Computed values

Q: What does HSE06 + transition-state theory with a kT/h prefactor give for V_O near the a-SiO2/a-InGaZnO4 interface, model 2 (1.8 Å into the amorphous SiO2 from interface 1, total charge 0, reaction: Si-Si + NH3 → Si-NH2 + H-Si) (remark: one path at one site in one model; may include a change elsewhere in the stack; more than one step, with one saddle converged; not checked against measurements)?
A: The log10 of the zero-point-corrected forward rate per second (at 125 °C) is 6.9, the log10 of the zero-point-corrected forward rate per second (at 400 °C) is 9.6, the log10 of the zero-point-corrected reverse rate per second (at 125 °C) is -20.9 and the log10 of the zero-point-corrected reverse rate per second (at 400 °C) is -6.9.

Q: What does rev-vdW-DF2 give for a V atom in place of W in an isolated WS2 monolayer (2H polytype) with both in-plane lattice constants expanded by 2% (remark: such values missed their lab check)?
A: The transition level above valence band (+1/0) is -0.28 eV, the transition level below conduction band (+1/0) is 1.73 eV, the transition level relative to the vacuum level (+1/0) is -6.15 eV, the transition level above valence band (0/-1) is 0.54 eV, the transition level below conduction band (0/-1) is 0.91 eV and the transition level relative to the vacuum level (0/-1) is -5.33 eV.

Task: estimate the optB88-vdW on rev-vdW-DF2 geometries result for an ordered monolayer of the amine C18H39N (R-NH2 → RNH2*, R = octadecyl) on bare Mo(110) (4.09 molecules per nm², 2 per cell) (remark: not checked against measurements; noisy by about 0.05 eV).
Answer: work function of the uncoated surface 4.85 eV

Task: estimate the LC-ωPBE-D3(BJ)/SMD//B3LYP-D4 result for the aqueous cleavage of the Si-C bond of SiF3-CH3 (a cluster model of a low-k organosilicate) by NH2O⁻ (3 further explicit waters, etchant at 1 mol/L, associative path) (remark: this method missed its lab check).
Answer: Gibbs energy barrier at 25 °C (largest rise from the reactants or any minimum reached first) 126.9 kJ/mol and log10 of the Eyring rate per bond in s⁻¹ (25 °C, 1 mol/L of etchant) -9.4

Q: What does ωB97M-V//r2SCAN+rVV10 give for the reaction Y(CH3)2* + F* + CH4(g) → Y(CH3)3* + HF(g) at a top Y atom (originally bonded to 8 F) on YF3(010) (1.66 nm² cell) (remark: not checked against measurements)?
A: The reaction energy of the ligand's uptake is 3.82 eV.

Q: What does ωB97M-V//PBE0-D3(BJ) give for the gas-phase reaction Zn(C2H5)F → ZnHF + C2H4 (remark: not checked against measurements)?
A: The reaction enthalpy at 298 K is 103.5 kJ/mol.

Q: What does r2SCAN + T-matrix and Boltzmann transport give for Ga-site Cd (Cd_{Ga}) in GaN (charge -1, defect conc. 1E20 cm-3, w/o free-carrier scattering) (remark: this method missed its lab check on dopants that give free carriers; the defect's scattering is probably a little low)?
A: The lattice thermal conductivity at 300 K (perpendicular to c) is 122 W/(m K) and the lattice thermal conductivity at 300 K (along c) is 121 W/(m K).

Task: estimate the HSE06 on r2SCAN geometries result for an O atom (bonded to 2 In, 1 Ga and 1 Zn; to 3 In and 1 Ga without the defect; 2.42 Å from the defect) at an O vacancy (charge +2; the missing O was bonded to 2 In and 2 Ga; nearest metals Ga at 2.2 Å, In at 2.3 Å, In at 2.5 Å, Ga at 2.8 Å and Zn at 3.3 Å) in amorphous multicomponent oxide with In, Ga and Zn cations in a mole ratio of 4:1:1 (remark: such values missed their lab check; a learned potential made the glass; includes a lasting rearrangement of the glass).
Answer: quadrupole coupling C_Q of ¹⁷O 2.74 MHz

Task: estimate the r2SCAN with semicore states result for an In atom (bonded to 5 O at 2.04 to 2.21 Å) in low-density a-InGaZnO4 model with ρ = 5.53 g·cm⁻³ (quenched structure 7, no defects) (remark: such values missed their lab check, which had only other elements; a learned potential made the glass).
Answer: quadrupole coupling C_Q of ¹¹⁵In 290 MHz

Task: estimate the r2SCAN (VASP) result for Se on As's site at the coherent twin boundary on (111) in GaAs in F-43m (a rotation twin, charge +1, relative to its site in the bulk on the polar fault's lower-energy side) (remark: not checked against measurements; uncertain by about 0.005 eV from the potential step across the fault).
Answer: site energy (1.2 Å from the fault's middle towards the cation face, in hexagonal stacking) -0.025 eV, site energy (2.1 Å from the fault's middle towards the anion face, in cubic stacking) -0.006 eV, site energy (4.5 Å from the fault's middle towards the cation face, in cubic stacking) 0.002 eV and site energy (5.3 Å from the fault's middle towards the anion face, in cubic stacking) 0.000 eV

Task: estimate the ωB97M-V//ωB97X-D3(BJ) result for the gas-phase dissociation InH2(OMe)⁻ → InH2 + OCH3⁻ (remark: not checked against measurements).
Answer: dissociation energy at 0 K 2.50 eV

Task: estimate the DFT (r2SCAN) result for Ru on Al's site in α-Al2O3 in R-3c (net spin 2 μB at charge -3 and 1 μB at charge -4, in a metastable form at charge -3) (remark: one charge is never the lowest (negative U); an unsure charge correction; such energies were too low in their lab check).
Answer: vertical photoionization energy (electron release from charge -4) 3.04 eV and vertical emission energy if radiative (hole capture at charge -4) 4.11 eV

Q: What does DD-PBE0 on r2SCAN+rVV10 geometries give for a superlattice of alternating (111) layers of perovskite SrTiO3 and SrHfO3 (alternating 1 and 3 cation layers, stress-free, space group P21/c) (remark: not checked against measurements)?
A: The calculated band gap is 5.06 eV.

Q: What does harmonic transition-state theory on optB88-vdW//rev-vdW-DF2 give for the reaction between surface-bound IrCl3 and SiH3 yielding IrCl2 and SiH3Cl adsorbates on the Si-terminated (011) face of IrSi (axes chosen so that b < a < c) (remark: the same calculation in rev-vdW-DF2 missed its lab check on barriers; a bond is so stretched that an adsorbate may be little more than its pieces; the path may rise further; the path may not begin at the reactant's pose; only an estimate, as no saddle converged)?
A: The log10 of the forward rate constant in s⁻¹ (200 °C, per site at unit coverages) is 8.2, the log10 of the forward rate constant in s⁻¹ (300 °C, per site at unit coverages) is 9.5 and the log10 of the forward rate constant in s⁻¹ (400 °C, per site at unit coverages) is 10.4.

Task: estimate the r2SCAN+rVV10 result for a gain peak (mostly the antisymmetric deformation of CH3 bonded to C) in the infrared difference spectrum (after less before, reacting groups only, field normal to the surface, 20 cm-1 line width) of the step Ge-H* + Hf(NEtMe)4 → Ge-Hf(NEtMe)3* + HNEtMe on Ge(100)-(2×1):H with one H bonded to each Ge of every dimer (cell area 1.3 nm²) (remark: not checked against measurements; this method's intensities are noisy on Si and Ge, and weak ones by twofold or more; the product may have lower forms).
Answer: infrared intensity gained (per cell, as that of one line of the same height) 15 km/mol

Task: estimate the DFT (r2SCAN) result for a vacancy of O in HfZrO4 in Pc (polar orthorhombic phase, Hf and Zr in alternate (001) planes, charge 0, on the O site with 2 Hf at 2.12 to 2.24 Å and 2 Zr at 2.15 to 2.26 Å) (remark: the vacancy's electrons may be shared out unevenly).
Answer: Bader charge of O (one atom 3.9 Å from the defect's centre) -1.32 e